First-principles data

the gas-phase reaction Mo(CH2CHCH2)Cp(CO)2 → Mo(CH2CHCH2)Cp(CO) + CO | PBE0-D3(BJ) (remark: the same calculation in ωB97M-V missed its lab check; a ground state's spin is unsure) | heat of reaction, ΔH, at 298 K 221.3 kJ mol⁻¹ | ΔS_rxn (298 K, 1 bar) 161 J/(mol K)
Al(C2H5)2Cl* dissociation to Al(C2H5)Cl* + C2H5* on Al3Ta(110)-Al | RPBE//rev-vdW-DF2 (remark: no saddle was found on the path) | E_a along the proposed path (from the adsorbed reactant) 0.04 eV | maximum energy along the proposed reaction path, relative to the gas-phase reactant -0.48 eV
tetragonal (P42/nmc) HfO2 with Te on 3.12% of the cation sites, stress-free, one quasi-random Hf31TeO64 cell | r2SCAN+rVV10 (remark: the tetragonal cell is distorted, and is tetragonal only on average; the atoms moved further after the cell was relaxed, which leaves some stress) | density 10.418 g/cm³
Mo2N (I41/amd, no. 141), Ag-on-Mo substitution (Ag_Mo) | optB86b-vdW on r2SCAN geometries (remark: not checked against measurements; the host's order may not be its lowest; the perfect host can distort, which makes this less sure; may not be converged with the cell's size) | solution energy of Ag relative to bulk Ag and bulk Mo 1.55 eV
surface reaction Ta(CH2)(CH3)2Cl2* → Ta(CH3)2Cl2* + CH2* on the N termination of ε-phase TaN(10-11) | RPBE//rev-vdW-DF2 (remark: this method puts whole depositions too far uphill) | reaction energy with each species adsorbed separately -0.43 eV
SiH3(NiPr2) adsorbate on the clean (110) surface of tungsten, adsorbed without dissociation, 0.88/nm² | vdW-DF2 (remark: the same calculation in r2SCAN+rVV10 missed its lab check; partly dissociated, with a bond stretched by over 18%; at best metastable, as a reacted form is lower in r2SCAN+rVV10) | adsorption energy, negative when adsorption is favourable -1.85 eV
Pd interstitial inside the layer of free-standing monolayer 2H-WSe2 | HSE06 (remark: the same atoms are lower as another defect; a hybrid suits the metal reservoir poorly; not checked against measurements) | neutral defect formation energy referenced to fcc Pd 5.33 eV
near-surface diffusion of H deeper into Al/Ir-terminated IrAl(110), 9.8 hydrogen adatoms per square nanometer (5 per cell), all left on the surface but the most weakly bound, which moves from its best surface site to its best buried site no deeper than 2.15 Å | BEEF-vdW on rescaled rev-vdW-DF2 geometries (remark: not checked against measurements; the saddle leads to a state with another adatom moved) | overall energy barrier without zero-point correction 1.42 eV
Ga0.75Sc0.25N (wurtzite), Y content 16.7% of cation sites, zero stress, one Ga28Sc12Y8N48 special quasirandom structure (SQS) | r2SCAN+rVV10 | mean Z*_⊥(Ga), perpendicular to c 2.74 e | mean Born dynamical charge of Ga along [0001] or [001] (c axis) 2.79 e | mean Z*_⊥(Y), perpendicular to c 3.23 e | mean Born dynamical charge of Y along [0001] or [001] (c axis) 3.48 e | mean Z*_⊥(Sc), perpendicular to c 3.04 e | mean Born dynamical charge of Sc along [0001] or [001] (c axis) 3.37 e
AsO2H⁺(g) → As(O)H⁺(g, rearranged) + O(g) | ωB97M-V//ωB97X-D3(BJ) (remark: not checked against measurements; unsure, as CCSD(T) disagrees) | dissociation energy D_0 0.16 eV
SnO2 (P42/mnm) with W on 4.17% of the Sn sites (1.1×10²¹ cm⁻³), periodic array of neutral dopants, at the undoped r2SCAN lattice, no spin-orbit coupling | LAK on r2SCAN geometries (remark: not checked against measurements; dopant states pin the Fermi level, so the carrier count is an estimate) | mean energy of the minority-spin W d level in the conduction band (above the valence band edge) 4.33 eV | bottom of the minority-spin W d level in the conduction band (above the valence band edge) 4.04 eV | top of the minority-spin W d level in the conduction band (above the valence band edge) 4.73 eV | minority-spin W d-level occupancy in the CB 0.0 % | share on W of the minority-spin W d level in the conduction band 66 %
substitutional Fe on the Se site in freestanding 2H-MoSe2 monolayer | r2SCAN+rVV10 (remark: not checked against measurements) | formation energy when neutral (from bcc Fe and solid Se) 3.84 eV
gas-phase reaction Ru(CO)4(PH3) → Ru(CO)4 + PH3 | r2SCAN-D4//PBE0-D3(BJ) (remark: this method missed its lab check) | BDE at 298 K 127.6 kJ mol⁻¹
gas-phase reaction ReEt(CO)5 → ReEt(CO)4 + CO | a collision-limit estimate on ωB97M(2)//PBE0-D3(BJ) (remark: not checked against measurements) | upper-bound log10 k(p→∞) at 200 °C, with k in s⁻¹ 4.3 | upper-bound log10 k(p→∞) at 300 °C, with k in s⁻¹ 6.5 | upper-bound log10 k(p→∞) at 400 °C, with k in s⁻¹ 8.1
borophosphosilicate glass with a 3:2:14 molar ratio of boron to phosphorus to silicon (model composition Si28B6P4O75), reaction Si-O + HF → Si-F + H-O of one molecule with one Si-O bond, in the reactant complex for cleavage of one typical Si–O bond (length 1.61 Å, Si–O–Si angle 137°, Si center bound to 4 O, departing O to 2 Si) | r2SCAN+rVV10 (remark: the glass is a bond-switching model) | r(Si_attacked–O_leaving) 1.64 angstrom | separation between the Si under attack and the incoming molecule's F 3.29 angstrom | F(molecule)–H(transferred) distance 0.95 angstrom | distance between the leaving-group oxygen and the transferring hydrogen 1.68 angstrom
gas-phase dissociation ZnEt(NHtBu)⁻ → ZnEt + NHtBu⁻ | ωB97M-V//ωB97X-D3(BJ) (remark: not checked against measurements; the ion is at best metastable) | dissociation energy D_0 2.25 eV
reaction AlH3(N(CH3)3)* → AlH3* + N(CH3)3* on Al-terminated θ-CuAl2(001) | r2SCAN+rVV10//rev-vdW-DF2 (remark: this method puts whole depositions too far uphill) | reaction energy with each species adsorbed separately 0.29 eV
regular network Ga-O bond near the interface of a-InGa3Zn2O8 with an a-HfO2 overlayer, 2.2 Å into the amorphous InGa3Zn2O8 from interface 1, total charge 0, reaction: Ga-O + HF → Ga-F + H-O | r²SCAN (remark: one path at one site in one model; the bonds that change differ from those named; an end point may not be fully relaxed; more than one step, with one saddle converged; the path dips below its end; the products have a lower arrangement; not checked against measurements) | E_a,rev 0.60 eV
Si(100)-(2×1):H with one H per dimer atom, reaction Ru(tmm)(CO)3 → Ru(tmm)(CO)2* + CO (Ru(tmm)(CO)3 = tricarbonyl(trimethylenemethane)ruthenium) at a full inhibitor layer of butylphosphonic acid (bound by BuPO3H2 + H* → PC4H10O3* + H2; 5.1 per nm²), less one molecule per cell,, 1.18 nm² supercell | HSE06-D3(BJ)//r2SCAN+rVV10 (remark: not checked against measurements; from a constrained structure, not a true saddle) | E_TS relative to the separated reactants 5.80 eV | transition-state energy relative to the adsorbed state 6.34 eV | ΔE_TS, inhibited minus uninhibited surface, each at its best site 4.61 eV
bulk InAs (F-43m) in which 3.12% of the indium sites are occupied by silicon (impurity density 5.6×10²⁰ cm⁻³), host at its undoped r2SCAN+rVV10 lattice constants, with regularly spaced neutral dopants | r²SCAN (remark: not checked against measurements; rough, as the carriers share unlike valleys) | mean linear eigenstrain of the cell -0.133 % | solute lattice expansion coefficient (linear strain per solute number density) -2.39 Å^3 | calculated lattice-strain component of ΔE_g upon doping 0.022 eV
alpha-Al2O3 (R-3c, no. 167), complex of the H interstitial and interstitial O (H_i–O_i), charge 0, spin 1/2, about C1 symmetry, nucleus: Al with 6 O at 1.82 to 2.04 Å, 2.31 Å from the atom with the most spin | PBEsol on HSE06 geometries (remark: this charge is never the stable one) | e²qQ/h of ²⁷Al 6.30 MHz | site spin magnetisation (Voronoi-cell integration) -0.004 electrons
Nb-substituted SnO2 (P42/mnm, 2.08% of the Sn sublattice, dopant concentration 5.7×10²⁰ cm⁻³), periodic dopants in charge state q = 0, undoped lattice parameters from r2SCAN | r²SCAN (remark: not checked against measurements) | mean linear eigenstrain of the cell 0.104 % | lattice strain Δc/c₀ at zero stress 0.099 % | in-plane lattice strain (⊥ c) on relaxing the cell 0.107 % | solute lattice expansion coefficient (linear strain per solute number density) 1.81 Å^3 | calculated lattice-strain component of ΔE_g upon doping -0.036 eV
gas-phase dissociative electron attachment e⁻ + SiEt → Si + C2H5⁻ | r2SCAN-D4//ωB97X-D3(BJ) (remark: not checked against measurements) | thermodynamic threshold energy at 0 K 3.06 eV
4-layer MoS2 with AbA BcB CbC AcA stacking, stacking written from the bottom layer up, anion sites capitalized | r2SCAN+rVV10 (remark: not checked against measurements) | layer 1 character of the conduction-band minimum (bottom layer = 1) 50 % | layer 2 character of the conduction-band minimum (bottom layer = 1) 0.00 % | layer 3 character of the conduction-band minimum (bottom layer = 1) 0.00 % | layer 4 character of the conduction-band minimum (bottom layer = 1) 50 %
β-Si3N4, vacancy on the Si sublattice (V_Si), net magnetization 1 μB (q = -3), 0 μB (q = -4) | HISS (remark: an unsure charge correction; such barriers missed their lab check, and real ones can be far lower) | classical barrier for electron capture at charge state -3 (configuration-coordinate diagram) 0.77 eV | E_b (Marcus), electron capture, q = -3 0.88 eV | nonradiative hole capture barrier in the Marcus approximation, charge state -4 before capture 2.31 eV
zincblende GaP (F-43m, no. 216), Si-on-P substitution (Si_P), charge -1, defect conc. 1E20 cm-3, w/o free-carrier scattering | HSE06 (partly with r2SCAN force constants) + T-matrix and Boltzmann transport (remark: the same calculation in r2SCAN missed its lab check on dopants that give free carriers; the defect's scattering is probably a little low) | phonon thermal conductivity at room temperature with mean free paths limited to 20 nm by boundary scattering 7.89 W/m-K | phonon thermal conductivity at room temperature with mean free paths limited to 100 nm by boundary scattering 20.9 W/m-K | phonon thermal conductivity at room temperature with mean free paths limited to 1000 nm by boundary scattering 53.5 W/m-K
GaAl7N8 (Cm, no. 8), As-on-Ga substitution (As_Ga), alloy with an ordered atomic arrangement | HSE06 (remark: a further charge may be stable) | most positive thermodynamically stable charge state 2 e | lowest charge state that is stable -2 e
RuSi (Pm-3m, no. 221), interstitial F diffusion | RPBE on rescaled r2SCAN geometries (remark: not checked against measurements) | E_m (3D diffusion, without ZPE) 0.61 eV | activation energy for three-dimensional migration including r2SCAN zero-point energy 0.57 eV
a-InGaZnO (In:Ga:Zn = 5:1:6), O atom (neighbours Zn at 1.95 Å (which has 4 O), Zn at 2.03 Å (4 O), Zn at 2.10 Å (4 O), In at 2.12 Å (4 O); 2.12 Å from the defect) at an O vacancy (charge +2; the missing O was bonded to 2 In and 2 Zn; nearest metals Zn at 2.0 Å, Zn at 2.4 Å, In at 2.4 Å, In at 2.7 Å and Zn at 3.0 Å), broadening width 1 eV, energies corrected to reproduce the experimental peak in ZnO | r2SCAN with a full core hole (remark: not checked against measurements; a learned potential made the glass) | peak absorption cross section at the oxygen K edge (1st peak out of 4) 0.81 Mb | oxygen K-edge photoabsorption cross section at peak 2 of 4 0.91 Mb | maximum cross-section of the 3rd of 4 peaks in the O K-edge absorption spectrum 0.77 Mb | σ_peak (O K-edge, peak 4 of 4) 0.55 Mb
breaking of the Ge–Si bond in the SiGe model compound Ge(SiH3)(OH)2-SiH3 by HF combined with ethanoic acid under aqueous conditions, 1 M pre-complexed etchant, +3 explicit H2O, associative route, alternative to the lowest route found | LC-ωPBE-D3(BJ)/SMD//B3LYP-D4 (remark: this method missed its lab check; rough, as a constrained structure stands in for a saddle; ωB97M-V's barriers for Ge and SiGe are far above those from measured etch rates) | free energy of activation ΔG_act (25 °C, max. rise from reactants or any prior minimum) 158.5 kJ mol⁻¹
InGaZnO4 (P2/m, no. 10), complex of an Al-on-Zn substitution and a N-on-O substitution (Al_Zn–N_O), Ga and Zn ordered in rows, charge +1, spin 1/2, on the O site with 2 Ga and 2 Zn at a mean 2.03 Å, about Cs symmetry, nucleus: Al with 4 O at 1.79 to 2.22 Å and 1 N at 1.91 Å, part of the defect, 1.91 Å from the atom with the most spin | r2SCAN on HSE06 geometries (remark: the isotropic part lacks core polarization) | ²⁷Al isotropic hyperfine coupling constant -34.1 MHz | axial part b of the aluminum-27 hyperfine interaction (A∥ = A_iso + 2b) 0.68 MHz
the gas-phase dissociation MoO2Cl(NH2)⁺ → MoOCl(NH2)⁺ + O | ωB97M-V//ωB97X-D3(BJ) (remark: not checked against measurements) | dissociation energy D_0 3.98 eV